Simulation summary

1. bare β-Si3N4(0001), band of the umbrella of CH3 bonded to C (mixed with the wag of CH2 bonded to C and N; 6 modes per cell) at the reacting site after the step Hf(NEtMe)4 → Hf(NEtMe)3* + NEtMe*, 1.5 nm² cell: GGA-PBEsol (remark: not checked against measurements; the product may have lower forms) IR intensity per cell from the dynamic dipole normal to the surface 24 km/mol